Cs2 F6 Li3 Na1 (space group C2, no. 5) was studied in RPA@r²SCAN (remark: doubtful: the cell and its end members may not have kept one structure), where its energy of mixing from CsNa2F3 and CsLi2F3 in the Immm structure equals 9.746 meV/atom.